Calculated properties

formula; space group; case; method; remark; result
3C-GaP; -; point defect Li_Ga, charge -2, atom: Ga with 4 P at 2.31 to 2.38 Å, 3.8 Å from the defect; r2SCAN meta-GGA; -; "Bader charge of Ga (ground state) 0.79 e; change in the Bader charge of Ga (from the perfect crystal) -0.01 e"
4H polytype SiC(11-20), adsorbed O coverage 3.7 nm⁻² on the initially clean surface; -; reaction H2O(g) → O(surface) + H2(g), 1.07 nm² cell; r2SCAN+rVV10; "this method missed its lab check on metals; a lower structure may exist; a rebuilt layer, which a real surface needn't reach"; mean reaction energy (from zero up to this coverage) -1.61 eV
C at the Cu(111)/β-Si3N4(0001) coincidence interface; -; one solute atom per 0.50 nm², matched at 9:1 surface cells, rotated by 0°, Si3N4 strained by -0.3% and -0.3%; RPBE; "the same calculation in r2SCAN missed its lab check; an idealized interface, with no sites tried inside the Si3N4; the fracture surfaces are metastable; the conductor would break within itself first; holds only for this coverage, as the guest rebuilds the face; includes a transfer of charge that parted faces wouldn't have"; Rice-Wang change in the work of separation per solute atom (negative if embrittling) (solute on the Si3N4 fracture surface) -1.17 eV
sinoite (Si2N2O); -; (N_O–B_Si) defect complex, in its lowest form at each charge; HSE06 hybrid DFT; "the supercell may bias an open shell's anisotropy; not checked against measurements"; "change in formation energy at a hydrostatic volume change of -1.5% (charge +1, Fermi level at the valence band top) -36 meV; change in formation energy at a hydrostatic volume change of +1.5% (charge +1, Fermi level at the valence band top) 23 meV; change in formation energy at -2% biaxial strain in the (001) plane (charge +1, Fermi level at the valence band top) -79 meV; change in formation energy at +2% biaxial strain in the (001) plane (charge +1, Fermi level at the valence band top) -103 meV; change in formation energy at -1% strain under uniaxial stress along [100] (charge +1, Fermi level at the valence band top) -21 meV; change in formation energy at +1% strain under uniaxial stress along [100] (charge +1, Fermi level at the valence band top) 3 meV"
an N dangling bond (backed by two Si) near the interface of Si3N4 on the polar faces of GaN; -; 3.3 Å into the amorphous Si3N4 from interface 1, the Ga face, (0001), of GaN against Si3N4, total charge 0, reaction: N• + H2 → N-H + H; LC-ωPBE; "one path at one site in one model; not checked against measurements"; "forward barrier 0.33 eV; reverse barrier 1.03 eV; reaction energy (final less initial state) -0.71 eV"
reaction Pt(MeCp)(CH3)3(g) + 41/2 O3(g) → Pt(s) + 9 CO2(g) + 11/2 H2(g) + 41/2 O2(g) + 5/2 H2O(g); -; -; optB88-vdW//rev-vdW-DF2; this method missed its lab check, putting depositions too far uphill; "electronic reaction energy -69.75 eV; reaction free energy with each gas at 1 bar (200 °C) -80.53 eV; reaction free energy with each gas at 1 bar (300 °C) -82.66 eV; reaction free energy with each gas at 1 bar (400 °C) -84.75 eV"
Si-I; -; (N_i–S_Si) defect complex, charge 0, Cs symmetry, atom: the defect's S, with 3 Si as neighbours; r2SCAN meta-GGA; "a nearby empty level may soften the modes too much; may depend on the cell's size and k-points"; "single-atom (Einstein) wavenumber (stiffest axis, with all other atoms held) 265 cm-1; single-atom (Einstein) wavenumber (middle axis, with all other atoms held) 245 cm-1; single-atom (Einstein) wavenumber (softest axis, with all other atoms held) 191 cm-1"
a free-standing (100) film of 6 cation layers cut from antipolar orthorhombic (Pbca) HfO2; -; indexed on a 10.0 × 5.2 × 5.0 Å cell, with 2 NH3 taken up on each face per 26 Å² cell; HSE06 on r2SCAN+rVV10 geometries; "not checked against measurements; the lowest empty level may be a vacuum state; sensitive to the arrangement of H; the k-mesh can miss a band edge"; electron affinity (mean of both faces) 0.57 eV
hydrogen interstitial (H_i) in a-In-Ga-Zn-O with In:Ga:Zn = 3:1:2; -; 168-atom sample no. 7; DD-PBE0 + transition-state theory with r2SCAN prefactors; "a learned potential made the glass; the activation energy is too high, to judge by measurements"; "log10 of the defect's diffusivity in cm²/s (charge +1, at 100 °C) -18.4; log10 of the defect's diffusivity in cm²/s (charge +1, at 200 °C) -14.7; log10 of the defect's diffusivity in cm²/s (charge +1, at 300 °C) -12.2; log10 of the defect's diffusivity in cm²/s (charge +1, at 400 °C) -10.5"
w-AlN; -; point defect Ir_Al, charge 0, spin 1, about C3v symmetry, nucleus: Ir with 4 N at 2.06 to 2.07 Å, part of the defect and with the most spin; HSE06 hybrid DFT; -; "net spin on the atom (in its Voronoi cell) 1.229 electrons; net s spin on the atom (in its PAW sphere) 0.057 electrons; net p spin on the atom (in its PAW sphere) 0.033 electrons; net d spin on the atom (in its PAW sphere) 1.038 electrons"
rock-salt TaC; Fm-3m, cubic; point defect Co_Ta; DFT (PBEsol); "it may have changed its form; not checked against measurements"; "change in formation energy at -2% biaxial strain in the (001) plane -314 meV; change in formation energy at +2% biaxial strain in the (001) plane 31 meV"
thermal atomic layer deposition of nickel on Ni(111) from Ni(dmap)2 and H2O2, dosed in that order; -; doses: 10 Pa for 2 s then 100 Pa for 10 s, with 5 s purges, dmap: 1-dimethylamino-2-propoxide; a mean-field microkinetic model on RPBE//rev-vdW-DF2 (worse than guessing on published processes); "this model missed its lab check; the model has no sink for the precursor's carbon, so any that stays limits growth; no growth of Ni; that may be false, as this functional puts deposition too far uphill"; "net Ni growth per cycle (100 °C) 0.00 atoms/nm²; net Ni growth per cycle (200 °C) 0.00 atoms/nm²; net Ni growth per cycle (300 °C) 0.00 atoms/nm²; net Ni growth per cycle (400 °C) 0.00 atoms/nm²"